TiRh4 (I4/m, #87) by LAK (remark: doubtful: it includes the strain energy of another functional's geometry) → formation energy -0.4 eV per atom
Zr2Si (I4/mcm) by DFT (LDA) → density of states within about 0.2 eV of the Fermi level 0.517 states/eV per atom